DFT results

[r²SCAN] C interstitial at SiO2/4H-SiC interfaces on the two polar faces, 2.1 Å into the amorphous SiO2 from interface 1, the Si face, (0001), of 4H-SiC against SiO2, bonded to 1 O at charge +2, bonded to 1 H + 1 O + 1 Si at charge -1 (remark: one site in one model; a metastable level in HSE06; its rebonding leaves an atom further out short of a bond; the defect moves or rebonds away from this site; its depth differs with its charge; the same calculation in HSE06 missed its lab check): transition level above valence band of 4H-SiC (+2/+1) = 1.08 eV